{"compound": "Sr2MgWO6", "space_group": "I4/m", "method": "HSE06", "high-frequency dielectric constant": 3.87, "refr. index": 1.97, "birefringence magnitude": 0.010, "below-bandgap Fresnel reflectance": 0.106, "electronic polarizability [Å³ per formula unit]": 14.4}